Calculated properties

YMoGa (P4/nmm) / PBEsol / ΔHf: -0.34 eV atom⁻¹
BaSiS3 (C2/m) / AM05 (remark: doubtful: it includes the strain energy of another functional's geometry) / ΔHf: -1.30 eV atom⁻¹
TaRuRhCu (Pmmm) / PBEsol / ΔHf: -0.29 eV atom⁻¹
Nb₃Ge₅As (C2) / PET-OMat-S (machine-learned potential) / ΔHf: -0.33 eV atom⁻¹